Calculated properties

compound & space group & theory & remark & enthalpy of formation [eV per atom] \\
\hline
triclinic ordered Si1.5Ge0.5N2O & #1 & PBE & doubtful: it includes the strain energy of another functional's geometry & -1.34 \\
rhombohedral ordered Sn0.5Ge0.2Si0.3 & #160 & MACE-MPA-0 (machine-learned potential) & - & 0.13 \\
monoclinic ordered Zr0.5Ti0.5Si & #11 & PBEsol & - & -0.91 \\
orthorhombic ordered GaP0.25Sb0.75 & #38 & r2SCAN & doubtful: it includes the strain energy of another functional's geometry & -0.24 \\
α-GaLiO2 & - & MACE-MPA-0 (machine-learned potential) & - & -2.11 \\
hexagonal AsKMg4O3 & #187 & WC & - & -1.73 \\
trigonal ordered PtSeTe0.25S0.75 & #156 & PBE+D3(BJ) & - & -0.39 \\
Al8Te3Se3S2 & Pm & PET-OMAD-S+D3(BJ) (machine-learned potential) & - & -0.49 \\